Simulation summary

PET-OMAD-S+D3(BJ) (machine-learned potential) run on MgCd₂ZnTe₄ (No. 82) finished: bulk modulus B = 45 GPa
PET-OMat-S+D3(BJ) (machine-learned potential) run on InGa₃Te₄ (No. 156), at the lattice parameters of InGa₃Se₄ finished: bulk modulus B = 66 GPa
GGA-PBEsol run on Ir₂Cu (No. 140) finished: bulk modulus B = 282 GPa
r²SCAN run on Ga₄N₃P (No. 215), at the lattice parameters of Al₄N₃P finished: bulk modulus B = 196 GPa
LDA run on LiCoSc₂ (No. 225) finished: bulk modulus B = 95 GPa
PET-OMAD-S (machine-learned potential) run on Ca₂ZnP₂ (No. 139) finished: bulk modulus B = 42 GPa
SevenNet-l3i5+D3(BJ) (machine-learned potential) run on rhombohedral WS₂ finished: bulk modulus B = 64 GPa; vs lab value: WS2 (P63/mmc): bulk modulus = 61 GPa
PET-OMat-S (machine-learned potential) run on SnSi₅C₆ (No. 146) finished: bulk modulus B = 190 GPa
GGA-PBEsol run on GeHgSTe (No. 123) finished: bulk modulus B = 65 GPa
GGA-PBE run on GaAl₄PAs₄ (No. 160) finished: bulk modulus B = 69 GPa
r²SCAN run on cubic perovskite CsCdF₃ finished: bulk modulus B = 66 GPa; vs lab value: bulk modulus = 63.31 GPa (perovskite (cubic), 298 K, adiabatic, ultrasonic pulse)
PET-OMAD-S (machine-learned potential) run on Mg6P3As (R-3m) finished: bulk modulus B = 57 GPa